First-principles data

When bismuth incorporated on the silicon sublattice (Bi_Si) (5-fold site) in tetragonal CaCu₄Si₃ in P4/mmm (1 in 12) is calculated with DFT-PBEsol, the density of states within about 0.4 eV of the Fermi energy is 0.342 states/eV per atom.

We ran hybrid DFT (HSE06) on copper incorporated on the silver sublattice (Cu_Ag) in cubic AgCo₄Ta in F4̄3m (1 in 4) (remark: doubtful: the cells may be in different spin or electronic states, so their differences needn't come from the stated change) and found that its density of states within about 0.4 eV of the Fermi energy is 0.361 states/eV per atom, its spin polarisation in the vicinity of the Fermi level is -18.02 %, its cell spin magnetic moment is 24.1 Bohr magnetons and its maximum atom-resolved spin moment is 1.982 Bohr magnetons.

When neutral silver on the tellurium site (Ag_Te) (next to 1 Ag and 3 Pt) in rhombohedral Ag₃Pt₃Te₈ in R3̄m (28-atom cell) is calculated with DFT (r2SCAN), the density of states within about 0.4 eV of the Fermi energy is 0.521 states/eV per atom.

When orthorhombic Ir₂MgSn₂ in Pmmn is calculated with r2SCAN+SOC, the density of states within about 0.4 eV of the Fermi energy is 0.379 states/eV per atom.

We ran DFT (LDA) on germanium incorporated on the carbon sublattice (Ge_C) in cubic CMg₂Rh₆ in Fm3̄m (1 in 4) and found that its density of states within about 0.4 eV of the Fermi energy is 0.874 states/eV per atom.

We ran DFT-PBEsol on orthorhombic AuC₄Nb₈Sn₃ in Imm2 and found that its density of states within about 0.4 eV of the Fermi energy is 0.499 states/eV per atom and its max. Γ phonon freq. (computed cell) is 657.2 cm-1.

When Pb substituting for Ge in Sc3CoIn3Ge2 in P31m (1 in 6) is calculated with SOGGA11, the density of states within about 0.4 eV of the Fermi energy is 0.484 states/eV per atom.

We ran r2SCAN+SOC on a neutral vacant germanium site (Va_Ge) in tetragonal Cu₉GeZn₂ in P4/mmm (48-atom cell) and found that its density of states within about 0.4 eV of the Fermi energy is 0.288 states/eV per atom.

When triclinic Ag₅Al₉Ca₆Pd in P1̄ (middle pair) is calculated with DFT-PBEsol, the density of states within about 0.4 eV of the Fermi energy is 0.476 states/eV per atom.

When palladium incorporated on the ruthenium sublattice (Pd_Ru) in rhombohedral CoRuSi₃V in R3m (1 in 4) is calculated with HSE12s, the density of states within about 0.4 eV of the Fermi energy is 0.383 states/eV per atom.

We ran DFT-PBEsol on monoclinic Ga₅Ru₂Sr in C2/m and found that its density of states within about 0.4 eV of the Fermi energy is 0.518 states/eV per atom.

When rhombohedral P₃SeTe₄Y₈ in R3̄m is calculated with vdW-DF3-opt2, the density of states within about 0.4 eV of the Fermi energy is 0.384 states/eV per atom.

When orthorhombic Cu₂₁GeSi₂ in Immm is calculated with WC, the density of states within about 0.4 eV of the Fermi energy is 0.260 states/eV per atom.

We ran HSE12s on trigonal Te₆Ti₂Zr in P3̄1m and found that its density of states within about 0.4 eV of the Fermi energy is 0.244 states/eV per atom.

When tetragonal CrNi₃ in P4/mmm is calculated with DFT-PBEsol, the density of states within about 0.4 eV of the Fermi energy is 1.453 states/eV per atom.

When cubic BCo₃Sn in Pm3̄m is calculated with MS-PBEl, the density of states within about 0.4 eV of the Fermi energy is 0.775 states/eV per atom.

We ran DFT-PBEsol on neutral platinum on the zinc site (Pt_Zn) (5-fold site) in tetragonal Ga₄PtSr₂Zn₃ in P4̄m2 (30-atom cell) and found that its density of states within about 0.4 eV of the Fermi energy is 0.438 states/eV per atom.

We ran optB88-vdW on a neutral vacant barium site (Va_Ba) in monoclinic BaSb₂SnZn in Cc (30-atom cell) (remark: doubtful) and found that its density of states within about 0.4 eV of the Fermi energy is 0.240 states/eV per atom.

When TiMnSb in Pnma is calculated with DFT (LDA) (remark: doubtful), the density of states within about 0.4 eV of the Fermi energy is 0.731 states/eV per atom, the spin polarisation in the vicinity of the Fermi level is -35.19 % and the maximum atom-resolved spin moment is 3.141 Bohr magnetons.

When tetragonal Ba₄O₁₀Sc₃ in I4/mmm is calculated with hybrid DFT (HSE06), the density of states within about 0.4 eV of the Fermi energy is 0.681 states/eV per atom.

We ran DFT (r2SCAN) on molybdenum incorporated on the niobium sublattice (Mo_Nb) in monoclinic C₂HfNb₂ in C2/m (1 in 14) and found that its density of states within about 0.4 eV of the Fermi energy is 0.299 states/eV per atom.

When orthorhombic AgAuCrPd in Pmmm is calculated with optB86b-vdW, the density of states within about 0.4 eV of the Fermi energy is 0.650 states/eV per atom, the spin polarisation in the vicinity of the Fermi level is 73.57 % and the maximum atom-resolved spin moment is 3.653 Bohr magnetons.

When chlorine incorporated on the carbon sublattice (Cl_C) in cubic CLu₃Tl in Pm3̄m (1 in 8) is calculated with AM05, the density of states within about 0.4 eV of the Fermi energy is 0.286 states/eV per atom.

We ran HSEsol on vanadium incorporated on the niobium sublattice in hexagonal N₂NbY in P6₃/mmc (1 in 8) (remark: doubtful: the average over energy may be far from the value at the Fermi level itself, and can even change the other way) and found that its density of states within about 0.4 eV of the Fermi energy is 0.012 states/eV per atom.